* CaLa₃Ru [Pmmm, #47]: DFT-r2SCAN unscreened plasma energy of free electrons 2.76 eV, least unscreened plasma energy over polarisations 2.56 eV, lowest plasmon 9.96 eV, plasmonic quality −ε1/ε2 at 633 nm 0.12, sunlight absorbed by an opaque piece 42 %, daylight through a 10 nm film 30 %
* SrAg₂Zn [Cmcm, #63]: DFT-r2SCAN unscreened plasma energy of free electrons 4.50 eV, least unscreened plasma energy over polarisations 4.30 eV, lowest plasmon 4.31 eV, width of clear window above plasmon 0.00 eV, plasmonic quality −ε1/ε2 at 633 nm 1.2, sunlight absorbed by an opaque piece 24 %